First-principles data

HSE06+SOC predicts that the interface of ZnO with Mg₀.₁₂₅Zn₀.₈₇₅O, pseudomorphic on GaN(0001) (remark: this method failed a lab check: barrier for holes) has a ΔE_v (first layer relative to the second layer) of 0.102 eV. r2SCAN+rVV10 with HSE06 band edges gives the 2D heterostructure PbBi₂Te₄/PtS₂ a ΔE_c (top layer relative to the bottom layer) of -0.766 eV. r2SCAN+rVV10 predicts that orthorhombic YSi(010) on cubic Cu₃Au(110), lattice match 2 has an ideal work of separation (W_sep) of 2.85 J m-2, a shortest nearest-neighbor distance across the interface of 2.41 Å and a work function difference (film minus the substrate) of -1.93 eV. r2SCAN+rVV10 predicts that orthorhombic BaPd(111) on cubic MgS(100) has a shortest nearest-neighbor distance across the interface of 2.51 Å and a dipole potential step across the interface of -0.338 eV.